CrB-type VB in Cmcm ((011) top surface, current along [100], single crystal with fully diffuse surfaces) was studied in r2SCAN + a Boltzmann size-effect model (remark: not checked against measurements; its bulk resistivity comes from a calculation that missed its lab check), where its electrical resistivity as a 5 nm thin film at 295 K equals 32.9 uOhm cm, its electrical resistivity as a 10 nm thin film at 295 K equals 23.7 uOhm cm and its electrical resistivity as a 20 nm thin film at 295 K equals 18.5 uOhm cm.

LiNi2Si in Fm-3m, no. 225 (averaged over orientations, single crystal with fully diffuse surfaces) was studied in r2SCAN + a Boltzmann size-effect model (remark: not checked against measurements; its bulk resistivity comes from a calculation that missed its lab check), where its electrical resistivity as a 5 nm thin film at 295 K equals 13.0 uOhm cm, its electrical resistivity as a 10 nm thin film at 295 K equals 9.89 uOhm cm, its electrical resistivity as a 20 nm thin film at 295 K equals 8.12 uOhm cm and its electrical resistivity as a 50 nm thin film at 295 K equals 6.99 uOhm cm.

Cd3In in Pm-3m, no. 221 (averaged over orientations, single crystal with fully diffuse surfaces) was studied in RPBE + a Boltzmann size-effect model (remark: not checked against measurements; its bulk resistivity comes from a calculation that missed its lab check; the lattice has imaginary phonons at 295 K in one or more functionals), where its electrical resistivity as a 5 nm thin film at 295 K equals 23.3 uOhm cm, its electrical resistivity as a 10 nm thin film at 295 K equals 18.7 uOhm cm, its electrical resistivity as a 20 nm thin film at 295 K equals 16.3 uOhm cm and its electrical resistivity as a 50 nm thin film at 295 K equals 15.0 uOhm cm.

Within r2SCAN + a Boltzmann size-effect model, YNi4Si in Cmmm, no. 65 ((010) top surface, current along [001], single crystal with fully diffuse surfaces, with the a axis shorter than b) (remark: not checked against measurements; its bulk resistivity comes from a calculation that missed its lab check) is found to have an electrical resistivity as a 5 nm thin film at 295 K of 24.1 uOhm cm, an electrical resistivity as a 10 nm thin film at 295 K of 19.6 uOhm cm and an electrical resistivity as a 20 nm thin film at 295 K of 17.1 uOhm cm.

Within r2SCAN + a Boltzmann size-effect model, L21 Cu2TiAl ((111) top surface, current along [10-1], single crystal with fully diffuse surfaces) (remark: not checked against measurements; its bulk resistivity comes from a calculation that missed its lab check) is found to have an electrical resistivity as a 5 nm thin film at 295 K of 29.3 uOhm cm, an electrical resistivity as a 10 nm thin film at 295 K of 22.0 uOhm cm and an electrical resistivity as a 20 nm thin film at 295 K of 18.4 uOhm cm.

Li2PtIn in F-43m, no. 216 ((001) top surface, current along [110], single crystal with fully diffuse surfaces) was studied in r2SCAN + a Boltzmann size-effect model (remark: not checked against measurements; its bulk resistivity comes from a calculation that missed its lab check), where its electrical resistivity as a 5 nm thin film at 295 K equals 19.6 uOhm cm, its electrical resistivity as a 10 nm thin film at 295 K equals 14.4 uOhm cm and its electrical resistivity as a 20 nm thin film at 295 K equals 11.5 uOhm cm.

Within r2SCAN + a Boltzmann size-effect model, MgCu4In in F-43m, no. 216 ((001) top surface, current along [110], single crystal with fully diffuse surfaces) (remark: not checked against measurements; its bulk resistivity comes from a calculation that missed its lab check) is found to have an electrical resistivity as a 5 nm thin film at 295 K of 14.9 uOhm cm, an electrical resistivity as a 10 nm thin film at 295 K of 12.3 uOhm cm and an electrical resistivity as a 20 nm thin film at 295 K of 10.7 uOhm cm.

L11 PtCu ((11-20) top surface, current in that plane and perpendicular to [1-10-1], single crystal with fully diffuse surfaces) was studied in r2SCAN + a Boltzmann size-effect model (remark: not checked against measurements; its bulk resistivity comes from a calculation that missed its lab check), where its electrical resistivity as a 5 nm thin film at 295 K equals 8.94 uOhm cm, its electrical resistivity as a 10 nm thin film at 295 K equals 6.27 uOhm cm and its electrical resistivity as a 20 nm thin film at 295 K equals 4.73 uOhm cm.

Within r2SCAN + a Boltzmann size-effect model, MgPd5P in P4/mmm ((001) top surface, current along [100], single crystal with fully diffuse surfaces) (remark: not checked against measurements; its bulk resistivity comes from a calculation that missed its lab check) is found to have an electrical resistivity as a 5 nm thin film at 295 K of 23.8 uOhm cm, an electrical resistivity as a 10 nm thin film at 295 K of 18.8 uOhm cm and an electrical resistivity as a 20 nm thin film at 295 K of 15.8 uOhm cm.

Ni3Sn in P63/mmc ((10-10) top surface, current in that plane and perpendicular to [0001], single crystal with fully diffuse surfaces) was studied in r2SCAN + a Boltzmann size-effect model (remark: not checked against measurements; its bulk resistivity comes from a calculation that missed its lab check), where its electrical resistivity as a 5 nm thin film at 295 K equals 29.9 uOhm cm, its electrical resistivity as a 10 nm thin film at 295 K equals 24.4 uOhm cm and its electrical resistivity as a 20 nm thin film at 295 K equals 20.9 uOhm cm.

Within r2SCAN + a Boltzmann size-effect model, Re2C in P63/mmc ((10-11) top surface, current along [-12-10], single crystal with fully diffuse surfaces) (remark: not checked against measurements; its bulk resistivity comes from a calculation that missed its lab check) is found to have an electrical resistivity as a 5 nm thin film at 295 K of 25.3 uOhm cm, an electrical resistivity as a 10 nm thin film at 295 K of 18.5 uOhm cm and an electrical resistivity as a 20 nm thin film at 295 K of 14.8 uOhm cm.

o-ScRuSi ((001) top surface, current along [010], single crystal with fully diffuse surfaces) was studied in r2SCAN + a Boltzmann size-effect model (remark: not checked against measurements; its bulk resistivity comes from a calculation that missed its lab check), where its electrical resistivity as a 5 nm thin film at 295 K equals 51.5 uOhm cm, its electrical resistivity as a 10 nm thin film at 295 K equals 48.1 uOhm cm and its electrical resistivity as a 20 nm thin film at 295 K equals 46.4 uOhm cm.

Within r2SCAN + a Boltzmann size-effect model, tr6-CaSi2 ((10-11) top surface, current in that plane and perpendicular to [-12-10], single crystal with fully diffuse surfaces) (remark: not checked against measurements; its bulk resistivity comes from a calculation that missed its lab check) is found to have an electrical resistivity as a 5 nm thin film at 295 K of 74.6 uOhm cm, an electrical resistivity as a 10 nm thin film at 295 K of 51.7 uOhm cm and an electrical resistivity as a 20 nm thin film at 295 K of 39.3 uOhm cm.

Within r2SCAN + a Boltzmann size-effect model, Ta2Be in I4/mcm, no. 140 ((100) top surface, current in that plane and perpendicular to [001], single crystal with fully diffuse surfaces) (remark: not checked against measurements; its bulk resistivity comes from a calculation that missed its lab check) is found to have an electrical resistivity as a 5 nm thin film at 295 K of 45.5 uOhm cm, an electrical resistivity as a 10 nm thin film at 295 K of 40.6 uOhm cm and an electrical resistivity as a 20 nm thin film at 295 K of 38.2 uOhm cm.

CuS2 in Pnnm, no. 58 (averaged over orientations, single crystal with fully diffuse surfaces) was studied in r2SCAN + a Boltzmann size-effect model (remark: not checked against measurements; its bulk resistivity comes from a calculation that missed its lab check), where its electrical resistivity as a 5 nm thin film at 295 K equals 35.1 uOhm cm, its electrical resistivity as a 10 nm thin film at 295 K equals 28.6 uOhm cm, its electrical resistivity as a 20 nm thin film at 295 K equals 25.3 uOhm cm and its electrical resistivity as a 50 nm thin film at 295 K equals 23.5 uOhm cm.

Within r2SCAN + a Boltzmann size-effect model, B19 AuCd in Pmma, no. 51 ((101) top surface, current along [010], single crystal with fully diffuse surfaces) (remark: not checked against measurements; its bulk resistivity comes from a calculation that missed its lab check) is found to have an electrical resistivity as a 5 nm thin film at 295 K of 18.7 uOhm cm, an electrical resistivity as a 10 nm thin film at 295 K of 13.5 uOhm cm and an electrical resistivity as a 20 nm thin film at 295 K of 10.7 uOhm cm.

Within PBEsol + a Boltzmann size-effect model, Mo2CoB2 in Immm (averaged over orientations, single crystal with fully diffuse surfaces) (remark: not checked against measurements; its bulk resistivity comes from a calculation that missed its lab check) is found to have an electrical resistivity as a 5 nm thin film at 295 K of 30.4 uOhm cm, an electrical resistivity as a 10 nm thin film at 295 K of 24.8 uOhm cm, an electrical resistivity as a 20 nm thin film at 295 K of 22.1 uOhm cm and an electrical resistivity as a 50 nm thin film at 295 K of 20.5 uOhm cm.

Heusler Ni2HfAl in Fm-3m, no. 225 ((110) top surface, current in that plane and perpendicular to [1-10], single crystal with fully diffuse surfaces) was studied in r2SCAN + a Boltzmann size-effect model (remark: not checked against measurements; its bulk resistivity comes from a calculation that missed its lab check), where its electrical resistivity as a 5 nm thin film at 295 K equals 43.8 uOhm cm, its electrical resistivity as a 10 nm thin film at 295 K equals 41.1 uOhm cm and its electrical resistivity as a 20 nm thin film at 295 K equals 39.8 uOhm cm.

cubic Laves phase HfMo2 (averaged over orientations, single crystal with fully diffuse surfaces) was studied in r2SCAN + a Boltzmann size-effect model (remark: not checked against measurements; its bulk resistivity comes from a calculation that missed its lab check), where its electrical resistivity as a 5 nm thin film at 295 K equals 23.4 uOhm cm, its electrical resistivity as a 10 nm thin film at 295 K equals 17.8 uOhm cm, its electrical resistivity as a 20 nm thin film at 295 K equals 14.8 uOhm cm and its electrical resistivity as a 50 nm thin film at 295 K equals 13.0 uOhm cm.

AlB2-type VB2 ((11-20) top surface, current in that plane and perpendicular to [0001], single crystal with fully diffuse surfaces) was studied in r2SCAN + a Boltzmann size-effect model (remark: not checked against measurements; its bulk resistivity comes from a calculation that missed its lab check), where its electrical resistivity as a 5 nm thin film at 295 K equals 16.0 uOhm cm, its electrical resistivity as a 10 nm thin film at 295 K equals 12.5 uOhm cm and its electrical resistivity as a 20 nm thin film at 295 K equals 10.6 uOhm cm.

Ni2Si in Pnma, no. 62 ((100) top surface, current along [010], single crystal with fully diffuse surfaces) was studied in r2SCAN + a Boltzmann size-effect model (remark: not checked against measurements; its bulk resistivity comes from a calculation that missed its lab check), where its electrical resistivity as a 5 nm thin film at 295 K equals 29.3 uOhm cm, its electrical resistivity as a 10 nm thin film at 295 K equals 23.0 uOhm cm and its electrical resistivity as a 20 nm thin film at 295 K equals 19.7 uOhm cm.

L12 Cu3Au in Pm-3m (averaged over orientations, single crystal with fully diffuse surfaces) was studied in r2SCAN+SOC + a Boltzmann size-effect model (remark: not checked against measurements; its bulk resistivity comes from a calculation that missed its lab check), where its electrical resistivity as a 5 nm thin film at 295 K equals 12.1 uOhm cm, its electrical resistivity as a 10 nm thin film at 295 K equals 8.13 uOhm cm, its electrical resistivity as a 20 nm thin film at 295 K equals 5.91 uOhm cm and its electrical resistivity as a 50 nm thin film at 295 K equals 4.45 uOhm cm.

ZrCo2Si2 in I4/mmm, no. 139 ((111) top surface, current in that plane and perpendicular to [1-10], single crystal with fully diffuse surfaces) was studied in r2SCAN + a Boltzmann size-effect model (remark: not checked against measurements; its bulk resistivity comes from a calculation that missed its lab check), where its electrical resistivity as a 5 nm thin film at 295 K equals 15.6 uOhm cm, its electrical resistivity as a 10 nm thin film at 295 K equals 11.9 uOhm cm and its electrical resistivity as a 20 nm thin film at 295 K equals 10.0 uOhm cm.

Within r2SCAN + a Boltzmann size-effect model, Ru2Si in Pnma, no. 62 ((100) top surface, current in that plane and perpendicular to [010], single crystal with fully diffuse surfaces) (remark: not checked against measurements; its bulk resistivity comes from a calculation that missed its lab check) is found to have an electrical resistivity as a 5 nm thin film at 295 K of 54.3 uOhm cm, an electrical resistivity as a 10 nm thin film at 295 K of 50.2 uOhm cm and an electrical resistivity as a 20 nm thin film at 295 K of 48.3 uOhm cm.